Simulation summary

| crystal | symmetry | case | theory | result |
|---|---|---|---|---|
| Zr3Nb2Ge3 | P63/mcm | In substituting for Ge, 1 in 12 | DFT-r2SCAN | length of lattice vector a 7.970 angstrom; length of lattice vector c 5.461 angstrom; mean distance between the dopant and its 11 nearest neighbours 2.947 angstrom; volumetric strain based on volume per atom 1.223 % |
| Lu2Si2O7 | C2/m | Li substituting for Si, 1 in 6 | DFT-HSE06 | length of lattice vector a 6.751 angstrom; lattice parameter b 8.882 angstrom; length of lattice vector c 4.857 angstrom; mean distance between the dopant and its 4 nearest neighbours 1.801 angstrom; volumetric strain based on volume per atom 2.541 % |